Within HSE03, Ni3Cu6Sn2Bi [P3m1] is found to have a density of states within about 0.4 eV of the Fermi level of 0.288 states/eV per atom.

V3Mo4 [R-3] was studied in r²SCAN, where its density of states within about 0.4 eV of the Fermi level equals 0.709 states/eV per atom.

Experiment gives unstrained MoC (hexagonal) a Poisson's ratio of 0.204. Within r²SCAN, MoC [P63/mmc] (on the lattice of MoN) is found to have a density of states within about 0.4 eV of the Fermi level of 0.334 states/eV per atom, a shear modulus (Hill average) of 242.2 GPa, a Young's modulus (Hill average) of 608.9 GPa, a Poisson's ratio (Hill average) of 0.257, a longitudinal speed of sound in a polycrystal of 9.111 km/s and a transverse speed of sound in a polycrystal of 5.210 km/s.

TaWS2Te2 [P3m1] (-2.4% biaxial strain in the (0001) plane) was studied in r2SCAN+D3(BJ) (remark: doubtful: the average over energy may be far from the value at the Fermi level itself, and can even change the other way), where its density of states within about 0.4 eV of the Fermi level equals 0.503 states/eV per atom.

Within rVV10, HfMn2Ga5 [I4/mmm] (spins ferromagnetic) is found to have a density of states within about 0.4 eV of the Fermi level of 0.438 states/eV per atom, a spin polarisation near the Fermi level of -8.90 % and a largest spin moment on one atom of 2.451 μB.

Within r²SCAN, Ni2PtPdSi4 [P1] (P1-ordered, unlike-pair fraction 33%) is found to have a density of states within about 0.4 eV of the Fermi level of 0.293 states/eV per atom and an energy relative to the Pm order of -1.612 meV/atom.

Within LDA, Os2Au5Si [Pbam] (on the lattice of Fe2Au5Si) is found to have a density of states within about 0.4 eV of the Fermi level of 0.655 states/eV per atom.

HfTi5CrN7 [R3m] was studied in BEEF-vdW, where its density of states within about 0.4 eV of the Fermi level equals 0.389 states/eV per atom, its spin polarisation near the Fermi level equals -5.19 % and its largest spin moment on one atom equals 2.182 μB.

Ge3Bi2Te6 [R3m] (uniaxial [11-20] strain of +1.5%) was studied in r2SCAN+rVV10, where its density of states within about 0.4 eV of the Fermi level equals 0.221 states/eV per atom, its energy relative to the unstrained cell equals 0.978 meV/atom and its uniaxial stress, positive in tension equals 0.719 GPa.

Within BEEF-vdW, Ni3PdCo3Fe7 [P4mm] (+5.4% [001]/[100] shear strain) is found to have a density of states within about 0.4 eV of the Fermi level of 0.901 states/eV per atom, a spin polarisation near the Fermi level of -59.70 % and a largest spin moment on one atom of 2.764 μB.

NbMo2WO8 [P2/m] (constrained to the WMo2VO8 lattice) was studied in r²SCAN, where its density of states within about 0.4 eV of the Fermi level equals 0.410 states/eV per atom.

Within GGA-PBEsol, ReWNb2Te8 [Pmm2] is found to have a density of states within about 0.4 eV of the Fermi level of 0.554 states/eV per atom.

Within optB88-vdW, RuHfGe [Pnma] (under biaxial strain of +1% in the (100) plane) is found to have a density of states within about 0.4 eV of the Fermi level of 0.428 states/eV per atom.

Au5AgPd2Hf4 [I4mm] (I4mm-ordered, unlike-pair fraction 10%) was studied in LAK, where its density of states within about 0.4 eV of the Fermi level equals 0.294 states/eV per atom.

Within OFR2, Fe7CoB4 [Amm2] is found to have a density of states within about 0.4 eV of the Fermi level of 0.716 states/eV per atom, a spin polarisation near the Fermi level of -19.59 % and a largest spin moment on one atom of 2.084 μB.

Within HISS, TaMo3Se6Te2 [Cm] (+2% uniaxial strain along [100], other dimensions held) is found to have a density of states within about 0.4 eV of the Fermi level of 0.280 states/eV per atom.

C18H8N4Te2 [C2/m] (at 1 GPa) was studied in PBEsol+D3(BJ), where its density of states within about 0.4 eV of the Fermi level equals 0.161 states/eV per atom.

Al3Co2Mn [I4/mmm] was studied in GGA-PBEsol, where its density of states within about 0.4 eV of the Fermi level equals 0.644 states/eV per atom, its spin polarisation near the Fermi level equals -46.90 %, its shear modulus (Hill average) equals 110.7 GPa, its Young's modulus (Hill average) equals 275.1 GPa, its elastic constant C11 equals 357.5 GPa and its elastic constant C12 equals 53.51 GPa.

Within r²SCAN, Al6CuCoPt4 [I4/mmm] (under biaxial strain of -0.5% in the (001) plane) is found to have a density of states within about 0.4 eV of the Fermi level of 0.339 states/eV per atom, an energy relative to the unstrained cell of 0.200 meV/atom and a mean in-plane stress, positive in tension of -0.630 GPa.

Within LDA, ordered AlP0.5As0.5 [P-3m1] is found to have a density of states within about 0.4 eV of the Fermi level of 0.204 states/eV per atom.

CrHfCN [Fdd2] was studied in GAM, where its density of states within about 0.4 eV of the Fermi level equals 0.331 states/eV per atom, its spin polarisation near the Fermi level equals 61.69 % and its largest spin moment on one atom equals 2.801 μB.

Within AM05, AlB2Sb3 [P63mc] is found to have a density of states within about 0.4 eV of the Fermi level of 0.155 states/eV per atom.

Within r²SCAN, Pb4Ni4Y3 [Immm] is found to have a density of states within about 0.4 eV of the Fermi level of 0.646 states/eV per atom.

PtRh6Co [P4/mmm] was studied in r²SCAN, where its density of states within about 0.4 eV of the Fermi level equals 1.279 states/eV per atom and its largest spin moment on one atom equals 2.197 μB.

SnPtHf6 [P-3] was studied in r2SCAN-L, where its density of states within about 0.4 eV of the Fermi level equals 0.842 states/eV per atom.

Fe3Mn [Pmma] was studied in LDA, where its density of states within about 0.4 eV of the Fermi level equals 1.320 states/eV per atom, its spin polarisation near the Fermi level equals 31.33 % and its largest spin moment on one atom equals 2.055 μB.

Sn4Rh4La3 [Immm] was studied in LAK, where its density of states within about 0.4 eV of the Fermi level equals 0.576 states/eV per atom.

Within r²SCAN, PdNiCo10Mn8 [I4/mmm] is found to have a density of states within about 0.4 eV of the Fermi level of 0.858 states/eV per atom, a spin polarisation near the Fermi level of 25.33 % and a largest spin moment on one atom of 3.010 μB.

VS3 [P-1] (+4.5% shear strain between [100] and [010]) was studied in optB88-vdW, where its density of states within about 0.4 eV of the Fermi level equals 0.310 states/eV per atom and its largest spin moment on one atom equals 1.041 μB.

WMoTiO9 [P4mm] was studied in GGA-PBEsol, where its density of states within about 0.4 eV of the Fermi level equals 0.426 states/eV per atom, its spin polarisation near the Fermi level equals -42.56 % and its largest spin moment on one atom equals 0.590 μB.

Within r²SCAN, In2Sc3Ga2P7 [I4mm] is found to have a density of states within about 0.4 eV of the Fermi level of 0.314 states/eV per atom.

Within r²SCAN, Al8Cu3Ru [C222] (under biaxial strain of +1.2% in the (010) plane) is found to have a density of states within about 0.4 eV of the Fermi level of 0.382 states/eV per atom and a mean in-plane stress, positive in tension of 1.803 GPa.